Calculated properties

Crystal; Case; Theory; Remark; Result
InGaZnO4 with an amorphous structure; O atom (neighbours Ga at 1.83 Å (which has 4 O), Zn at 1.87 Å (4 O), In at 2.18 Å (6 O)), defect-free, melt-quenched sample 2, broadened by 1 eV, energy scale aligned to the experimental peak of ZnO; r2SCAN with half a core hole; "such values missed their lab check; a learned potential made the glass"; "O K-edge absorption onset at a cross section of 0.25 Mb 532.07 eV; O K-edge XAS intensity-weighted average energy (IWAE, 528–548 eV) 539.21 eV; energy of the 1st of 3 peaks in the oxygen K-edge X-ray absorption spectrum 534.7 eV; O K-edge NEXAFS peak energy (2nd peak out of 3) 537.8 eV; hν at O K-edge XAS peak 3 of 3 546.7 eV"
amorphous In-Zn mixed oxide with a molar In-to-Zn ratio of 1:3; "O atom (neighbours Zn at 1.98 Å (which has 4 O), In at 2.06 Å (5 O), Zn at 2.07 Å (4 O), In at 2.17 Å (5 O); 3.47 Å from the defect) at an O vacancy (charge +2; the missing O was bonded to 1 In and 3 Zn; nearest metals Zn at 1.7 Å, In at 2.0 Å, Zn at 2.6 Å, Zn at 3.1 Å and Zn at 3.2 Å), broadened by 1 eV, energy scale aligned to the experimental peak of ZnO"; LAK with a full core hole on r2SCAN geometries; "such values missed their lab check; a learned potential made the glass"; "O K-edge absorption onset at a cross section of 0.25 Mb 531.35 eV; O K-edge XAS intensity-weighted average energy (IWAE, 528–548 eV) 538.78 eV; energy of the 1st of 4 peaks in the oxygen K-edge X-ray absorption spectrum 534.5 eV; O K-edge NEXAFS peak energy (2nd peak out of 4) 537.2 eV; hν at O K-edge XAS peak 3 of 4 542.8 eV; photon energy of the 4th of 4 absorption maxima at the oxygen K edge 545.5 eV"
amorphous InGaZnO_x (In/Ga/Zn molar ratio 1/3/6); O atom (neighbours Ga at 1.87 Å (which has 4 O), Zn at 1.92 Å (3 O), Zn at 1.95 Å (4 O), Zn at 2.14 Å (4 O)), defect-free, melt-quenched sample 2, broadened by 1 eV, energy scale aligned to the experimental peak of ZnO; r2SCAN with a full core hole; "such values missed their lab check; a learned potential made the glass"; "O K-edge absorption onset at a cross section of 0.25 Mb 532.82 eV; O K-edge XAS intensity-weighted average energy (IWAE, 528–548 eV) 539.05 eV; energy of the 1st of 3 peaks in the oxygen K-edge X-ray absorption spectrum 534.8 eV; O K-edge NEXAFS peak energy (2nd peak out of 3) 540.3 eV; hν at O K-edge XAS peak 3 of 3 546.2 eV"
amorphous InGaZnO_x (In/Ga/Zn molar ratio 4/1/1); "O atom (neighbours Ga at 1.87 Å (which has 5 O), In at 2.08 Å (6 O), In at 2.14 Å (5 O); 2.56 Å from the defect) at an O vacancy (charge 0; the missing O was bonded to 3 In and 1 Zn; nearest metals In at 1.7 Å, In at 2.1 Å, Zn at 2.3 Å, In at 2.4 Å and Zn at 3.3 Å), broadened by 1 eV, energy scale aligned to the experimental peak of ZnO"; r2SCAN with half a core hole; "such values missed their lab check; a learned potential made the glass; it may ionize in a larger cell"; "O K-edge absorption onset at a cross section of 0.25 Mb 531.95 eV; O K-edge XAS intensity-weighted average energy (IWAE, 528–548 eV) 538.72 eV; energy of the 1st of 2 peaks in the oxygen K-edge X-ray absorption spectrum 533.9 eV; O K-edge NEXAFS peak energy (2nd peak out of 2) 545.8 eV"
amorphous In-Zn mixed oxide with a molar In-to-Zn ratio of 1:1; mean spectrum of 8 random O atoms, defect-free, melt-quenched sample 1, broadened by 1 eV, energy scale aligned to the experimental peak of ZnO; LAK with a full core hole on r2SCAN geometries; "such values missed their lab check; a learned potential made the glass"; "O K-edge absorption onset at a cross section of 0.25 Mb 531.36 eV; O K-edge XAS intensity-weighted average energy (IWAE, 528–548 eV) 538.32 eV; energy of the 1st of 2 peaks in the oxygen K-edge X-ray absorption spectrum 533.4 eV; O K-edge NEXAFS peak energy (2nd peak out of 2) 538.1 eV"
amorphous InGaZnO_x (In/Ga/Zn molar ratio 1/1/4); O atom (neighbours Zn at 1.94 Å (which has 4 O), Zn at 1.97 Å (4 O), Zn at 2.13 Å (4 O), In at 2.13 Å (6 O)), defect-free, melt-quenched sample 1, broadened by 1 eV, energy scale aligned to the experimental peak of ZnO; LAK with a full core hole on r2SCAN geometries; "such values missed their lab check; a learned potential made the glass"; "O K-edge absorption onset at a cross section of 0.25 Mb 531.81 eV; O K-edge XAS intensity-weighted average energy (IWAE, 528–548 eV) 538.31 eV; energy of the 1st of 2 peaks in the oxygen K-edge X-ray absorption spectrum 533.8 eV; O K-edge NEXAFS peak energy (2nd peak out of 2) 537.5 eV"
In2O3 with an amorphous structure; O atom (neighbours In at 2.10 Å (which has 6 O), In at 2.11 Å (6 O), In at 2.13 Å (6 O)), defect-free, melt-quenched sample 1, broadened by 1 eV, energy scale aligned to the experimental peak of ZnO; LAK with a full core hole on r2SCAN geometries; "such values missed their lab check; a learned potential made the glass"; "O K-edge absorption onset at a cross section of 0.25 Mb 531.31 eV; O K-edge XAS intensity-weighted average energy (IWAE, 528–548 eV) 538.31 eV; energy of the 1st of 3 peaks in the oxygen K-edge X-ray absorption spectrum 532.9 eV; O K-edge NEXAFS peak energy (2nd peak out of 3) 536.8 eV; hν at O K-edge XAS peak 3 of 3 540.1 eV"
amorphous InGaZnO_x (In/Ga/Zn molar ratio 2/1/2); O atom (neighbours Ga at 1.86 Å (which has 4 O), Ga at 1.92 Å (5 O), Zn at 1.97 Å (4 O)), defect-free, melt-quenched sample 1, broadened by 1 eV, energy scale aligned to the experimental peak of ZnO; r2SCAN with a full core hole; "such values missed their lab check; a learned potential made the glass"; "O K-edge absorption onset at a cross section of 0.25 Mb 532.60 eV; O K-edge XAS intensity-weighted average energy (IWAE, 528–548 eV) 538.67 eV; photon energy hν of the single maximum in the O K-edge photoabsorption cross-section 535.5 eV"
amorphous In-Ga-Zn oxide (In:Ga:Zn = 1:1:2); O atom (neighbours Zn at 1.85 Å (which has 3 O), Zn at 2.01 Å (4 O), Zn at 2.02 Å (4 O), In at 2.24 Å (6 O)), defect-free, quenched sample 1, 1 eV broadening, energy scale calibrated to ZnO's measured peak; r2SCAN with half a core hole; "such values missed their lab check; a learned potential made the glass"; "O K-edge absorption onset at a cross section of 0.25 Mb 531.77 eV; O K-edge XAS intensity-weighted average energy (IWAE, 528–548 eV) 538.89 eV; energy of the 1st of 3 peaks in the oxygen K-edge X-ray absorption spectrum 533.6 eV; O K-edge NEXAFS peak energy (2nd peak out of 3) 537.3 eV; hν at O K-edge XAS peak 3 of 3 539.0 eV"
amorphous InGaZnO_x (In/Ga/Zn molar ratio 1/3/2); O atom (neighbours Ga at 1.87 Å (which has 4 O), In at 2.08 Å (5 O), In at 2.48 Å (6 O)), defect-free, melt-quenched sample 1, broadened by 1 eV, energy scale aligned to the experimental peak of ZnO; r2SCAN with half a core hole; "such values missed their lab check; a learned potential made the glass"; "O K-edge absorption onset at a cross section of 0.25 Mb 531.18 eV; O K-edge XAS intensity-weighted average energy (IWAE, 528–548 eV) 538.43 eV; energy of the 1st of 3 peaks in the oxygen K-edge X-ray absorption spectrum 534.1 eV; O K-edge NEXAFS peak energy (2nd peak out of 3) 536.6 eV; hν at O K-edge XAS peak 3 of 3 539.9 eV"
amorphous InGaZnO_x (In/Ga/Zn molar ratio 5/1/3); "O atom (of a hydroxyl; neighbours In at 2.16 Å (which has 6 O), In at 2.17 Å (6 O), In at 2.38 Å (5 O); H at 1.003 Å; 1.0 Å from the defect) at interstitial H (charge +1; as a hydroxyl; nearest metals Zn at 2.4 Å, In at 2.7 Å, In at 2.9 Å, In at 2.9 Å and In at 2.9 Å), broadened by 1 eV, energy scale aligned to the experimental peak of ZnO"; r2SCAN with a full core hole; "such values missed their lab check; a learned potential made the glass; includes a lasting rearrangement of the glass"; "O K-edge absorption onset at a cross section of 0.25 Mb 532.94 eV; O K-edge XAS intensity-weighted average energy (IWAE, 528–548 eV) 539.73 eV; energy of the 1st of 3 peaks in the oxygen K-edge X-ray absorption spectrum 534.1 eV; O K-edge NEXAFS peak energy (2nd peak out of 3) 540.1 eV; hν at O K-edge XAS peak 3 of 3 546.9 eV"
amorphous In-Ga mixed oxide with a molar In-to-Ga ratio of 1:1; "O atom (neighbours Ga at 1.89 Å (which has 4 O), In at 2.05 Å (4 O), In at 2.10 Å (5 O); 2.53 Å from the defect) at an O vacancy (charge +2; the missing O was bonded to 3 In and 1 Ga; nearest metals In at 2.2 Å, Ga at 2.3 Å, In at 2.5 Å, In at 2.6 Å and Ga at 3.8 Å), broadened by 1 eV, energy scale aligned to the experimental peak of ZnO"; r2SCAN with half a core hole; "such values missed their lab check; a learned potential made the glass"; "O K-edge absorption onset at a cross section of 0.25 Mb 531.47 eV; O K-edge XAS intensity-weighted average energy (IWAE, 528–548 eV) 538.66 eV; energy of the 1st of 3 peaks in the oxygen K-edge X-ray absorption spectrum 535.5 eV; O K-edge NEXAFS peak energy (2nd peak out of 3) 537.7 eV; hν at O K-edge XAS peak 3 of 3 543.5 eV"
amorphous InGaZnO_x (In/Ga/Zn molar ratio 3/1/2); O atom (neighbours Zn at 1.97 Å (which has 4 O), Zn at 1.99 Å (5 O), Zn at 2.00 Å (4 O), Ga at 2.04 Å (5 O)), defect-free, melt-quenched sample 2, broadened by 1 eV, energy scale aligned to the experimental peak of ZnO; LAK with a full core hole on r2SCAN geometries; "such values missed their lab check; a learned potential made the glass"; "O K-edge absorption onset at a cross section of 0.25 Mb 532.26 eV; O K-edge XAS intensity-weighted average energy (IWAE, 528–548 eV) 538.84 eV; energy of the 1st of 4 peaks in the oxygen K-edge X-ray absorption spectrum 534.6 eV; O K-edge NEXAFS peak energy (2nd peak out of 4) 536.8 eV; hν at O K-edge XAS peak 3 of 4 538.3 eV; photon energy of the 4th of 4 absorption maxima at the oxygen K edge 546.5 eV"
amorphous In-Ga-Zn oxide (In:Ga:Zn = 2:1:1); O atom (neighbours In at 2.03 Å (which has 6 O), In at 2.06 Å (5 O), In at 2.16 Å (6 O)), defect-free, quenched sample 4, 1 eV broadening, energy scale calibrated to ZnO's measured peak; r2SCAN with a full core hole; "such values missed their lab check; a learned potential made the glass"; "O K-edge absorption onset at a cross section of 0.25 Mb 531.23 eV; O K-edge XAS intensity-weighted average energy (IWAE, 528–548 eV) 538.17 eV; energy of the 1st of 3 peaks in the oxygen K-edge X-ray absorption spectrum 532.8 eV; O K-edge NEXAFS peak energy (2nd peak out of 3) 535.4 eV; hν at O K-edge XAS peak 3 of 3 538.4 eV"
amorphous InGaZnO_x (In/Ga/Zn molar ratio 4/2/3); "O atom (neighbours Zn at 2.00 Å (which has 4 O), In at 2.09 Å (5 O), In at 2.20 Å (5 O), In at 2.45 Å (6 O); 2.23 Å from the defect) at an O vacancy (charge +2; the missing O was bonded to 2 In, 1 Ga and 1 Zn; nearest metals Zn at 2.0 Å, In at 2.3 Å, In at 2.4 Å, Ga at 2.5 Å and Ga at 2.7 Å), broadened by 1 eV, energy scale aligned to the experimental peak of ZnO"; LAK with a full core hole on r2SCAN geometries; "such values missed their lab check; a learned potential made the glass"; "O K-edge absorption onset at a cross section of 0.25 Mb 531.36 eV; O K-edge XAS intensity-weighted average energy (IWAE, 528–548 eV) 538.09 eV; energy of the 1st of 3 peaks in the oxygen K-edge X-ray absorption spectrum 533.3 eV; O K-edge NEXAFS peak energy (2nd peak out of 3) 538.5 eV; hν at O K-edge XAS peak 3 of 3 545.5 eV"
amorphous In-Ga-Zn oxide (In:Ga:Zn = 10:1:1); O atom (neighbours In at 2.15 Å (which has 6 O), In at 2.17 Å (5 O), In at 2.26 Å (6 O), In at 2.42 Å (6 O)), defect-free, quenched sample 3, 1 eV broadening, energy scale calibrated to ZnO's measured peak; r2SCAN with a full core hole; "such values missed their lab check; a learned potential made the glass"; "O K-edge absorption onset at a cross section of 0.25 Mb 531.33 eV; O K-edge XAS intensity-weighted average energy (IWAE, 528–548 eV) 537.90 eV; energy of the 1st of 4 peaks in the oxygen K-edge X-ray absorption spectrum 533.3 eV; O K-edge NEXAFS peak energy (2nd peak out of 4) 537.8 eV; hν at O K-edge XAS peak 3 of 4 541.3 eV; photon energy of the 4th of 4 absorption maxima at the oxygen K edge 544.8 eV"
Ga2O3 with an amorphous structure; O atom (neighbours Ga at 1.83 Å (which has 5 O), Ga at 1.83 Å (5 O), Ga at 1.95 Å (5 O)), defect-free, melt-quenched sample 1, broadened by 1 eV, energy scale aligned to the experimental peak of ZnO; r2SCAN with half a core hole; "such values missed their lab check; a learned potential made the glass"; "O K-edge absorption onset at a cross section of 0.25 Mb 533.27 eV; O K-edge XAS intensity-weighted average energy (IWAE, 528–548 eV) 539.84 eV; energy of the 1st of 4 peaks in the oxygen K-edge X-ray absorption spectrum 535.5 eV; O K-edge NEXAFS peak energy (2nd peak out of 4) 537.1 eV; hν at O K-edge XAS peak 3 of 4 540.3 eV; photon energy of the 4th of 4 absorption maxima at the oxygen K edge 545.3 eV"
amorphous InGaZnO_x (In/Ga/Zn molar ratio 1/2/1); "O atom (neighbours Ga at 1.87 Å (which has 5 O), Zn at 1.92 Å (4 O), In at 2.04 Å (5 O); 2.71 Å from the defect) at an O vacancy (charge 0; the missing O was bonded to 1 In and 2 Ga; nearest metals In at 1.6 Å, Ga at 1.7 Å, Ga at 2.1 Å, Ga at 3.5 Å and Ga at 3.7 Å), broadened by 1 eV, energy scale aligned to the experimental peak of ZnO"; r2SCAN with half a core hole; "such values missed their lab check; a learned potential made the glass"; "O K-edge absorption onset at a cross section of 0.25 Mb 531.55 eV; O K-edge XAS intensity-weighted average energy (IWAE, 528–548 eV) 539.14 eV; energy of the 1st of 3 peaks in the oxygen K-edge X-ray absorption spectrum 533.7 eV; O K-edge NEXAFS peak energy (2nd peak out of 3) 539.8 eV; hν at O K-edge XAS peak 3 of 3 546.0 eV"